Calculations on the MoSe2 (bottom)/H-MoSTe (top) bilayer with AbA CaC stacking and S-Mo-Te planes in ascending order (anion positions in capital letters, lowest plane first, strained to remove the lattice mismatch) with optB86b-vdW (remark: not checked against measurements) yield an electrostatic potential step (vacuum above minus below) of 1436.1 mV, an interlayer shear mode of rigid layers of 16.8 cm-1 and an interlayer breathing mode of rigid layers of 30.1 cm-1.

With rev-vdW-DF2, we obtain for an antiparallel PtSe2/HfS2 heterobilayer with AbC AcB stacking (PtSe2 on top) (anion positions in capital letters, lowest plane first, strained to remove the lattice mismatch) (remark: not checked against measurements) an electrostatic potential step (vacuum above minus below) of -25.3 mV, an interlayer shear mode of rigid layers of 14.4 cm-1 and an interlayer breathing mode of rigid layers of 29.0 cm-1.

Calculations on a parallel bilayer of CdBr2 on InSe in AbbA CaB stacking (sites lettered from the bottom, anions in capitals, strained to a common lattice) with optB86b-vdW (remark: not checked against measurements) yield an electrostatic potential step (vacuum above minus below) of 77.7 mV, an interlayer shear mode of rigid layers of 13.3 cm-1 and an interlayer breathing mode of rigid layers of 24.4 cm-1.

Calculations on a bilayer of PtSSe (S-Pt-Se from the bottom) on H-MoTe2 in AbA BaC stacking (anion positions in capital letters, lowest plane first, strained to remove the lattice mismatch) with optB86b-vdW (remark: not checked against measurements) yield an electrostatic potential step (vacuum above minus below) of 343.9 mV, an interlayer shear mode of rigid layers of 15.7 cm-1 and an interlayer breathing mode of rigid layers of 28.0 cm-1.

Calculations on 1L MoSSe (S-Mo-Se, S side down) on 1L WSe2 in the AbA BcB configuration (anion positions in capital letters, lowest plane first, strained to remove the lattice mismatch) with HSE06-D3(BJ) on r2SCAN+rVV10 geometries (remark: not checked against measurements) yield an electrostatic potential step (vacuum above minus below) of 631.7 mV.

With HSE06-D3(BJ) on r2SCAN+rVV10 geometries, we obtain for 3R-stacked bilayer MoSe2 (AbA BcB) (compressed along the stacking direction at 1 GPa, stacking written bottom first, anions in caps) (remark: not checked against measurements) an electrostatic potential step (vacuum above minus below) of -61.0 mV.

Calculations on a parallel bilayer of PtSe2 on SnS2 midway between AbC AbC and AbC BcA stacking (anion positions in capital letters, lowest plane first, strained to remove the lattice mismatch) with HSE06-D3(BJ) on r2SCAN+rVV10 geometries (remark: not checked against measurements) yield an electrostatic potential step (vacuum above minus below) of -40.3 mV.

Calculations on a parallel bilayer of WS2 in AbA BcB stacking (under a vertical pressure of 4 GPa, sites lettered from the bottom, anions in capitals) with rev-vdW-DF2 (remark: not checked against measurements) yield an electrostatic potential step (vacuum above minus below) of -113.4 mV, an interlayer shear mode of rigid layers of 27.4 cm-1, an interlayer breathing mode of rigid layers of 47.2 cm-1, a splitting of the top two valence bands at K of 133 meV and a mean electrostatic potential at the upper layer's atoms minus the lower's of -111.6 mV.

With optB86b-vdW, we obtain for a bilayer of MoSSe (Se-Mo-S from the bottom) on MoSe2 in AbA AbA stacking (anion positions in capital letters, lowest plane first, strained to remove the lattice mismatch) (remark: not checked against measurements) an electrostatic potential step (vacuum above minus below) of -736.4 mV.

With optB86b-vdW, we obtain for a vdW heterojunction of 1L ZrS2 on 1L H-MoTe2 with antiparallel AbA-AcB stacking order (anion positions in capital letters, lowest plane first, strained to remove the lattice mismatch) (remark: not checked against measurements; rough, as the gap is nearly or fully closed) an electrostatic potential step (vacuum above minus below) of -468.5 mV.

Calculations on a bilayer of H-MoSTe (Te-Mo-S from the bottom) on WSe2 in AbA BcB stacking (anion positions in capital letters, lowest plane first, strained to remove the lattice mismatch) with rev-vdW-DF2 (remark: not checked against measurements) yield an electrostatic potential step (vacuum above minus below) of -1405.7 mV, an interlayer shear mode of rigid layers of 14.5 cm-1 and an interlayer breathing mode of rigid layers of 26.7 cm-1.

Calculations on an antiparallel bilayer of SnSe2 in AbC AcB stacking (under a vertical pressure of 1 GPa, sites lettered from the bottom, anions in capitals) with rev-vdW-DF2 (remark: not checked against measurements) yield an electrostatic potential step (vacuum above minus below) of 39.1 mV, an interlayer shear mode of rigid layers of 22.4 cm-1, an interlayer breathing mode of rigid layers of 33.9 cm-1 and a mean electrostatic potential at the upper layer's atoms minus the lower's of 44.5 mV.

With HSE06-D3(BJ) on r2SCAN+rVV10 geometries, we obtain for a bilayer of α-In2Se3-type In2S3 (fourfold side down) in AbBcA CaAbC stacking (sites lettered from the bottom, anions in capitals) (remark: not checked against measurements; a layer's own planes slip at some shifts, so it may keep its form only by symmetry) an electrostatic potential step (vacuum above minus below) of -3381.5 mV.

With rev-vdW-DF2, we obtain for a 0°-aligned BN/BN bilayer (bottom layer Ab, top layer Bc) (biaxially strained by -1%, stacking written from the bottom layer up, anion sites capitalized) (remark: not checked against measurements) an electrostatic potential step (vacuum above minus below) of 127.1 mV, an interlayer shear mode of rigid layers of 34.3 cm-1, an interlayer breathing mode of rigid layers of 85.8 cm-1 and a mean electrostatic potential at the upper layer's atoms minus the lower's of 123.3 mV.

With LDA, we obtain for a stack of α-In2Se3-type Ga2Se3 (fourfold side up), α-In2Se3-type Ga2Se3 (fourfold side up) and α-In2Se3-type Ga2Se3 (fourfold side down) (bottom to top) in AcBbA BaCcB CaAbC stacking (sites lettered from the bottom, anions in capitals) (remark: not checked against measurements; rough, as the gap is nearly or fully closed) an electrostatic potential step (vacuum above minus below) of 739.8 mV and an out-of-plane 2D polarization (positive upward) of 6.550 pC/m.

Calculations on a rhombohedrally stacked H-MoTe2 bilayer (AbA/BcB from bottom to top) (biaxially strained by +4%, stacking written from the bottom layer up, anion sites capitalized) with optB86b-vdW (remark: not checked against measurements) yield an electrostatic potential step (vacuum above minus below) of -75.8 mV, an interlayer shear mode of rigid layers of 17.3 cm-1, an interlayer breathing mode of rigid layers of 25.5 cm-1, a splitting of the top two valence bands at K of 87 meV and a mean electrostatic potential at the upper layer's atoms minus the lower's of -73.5 mV.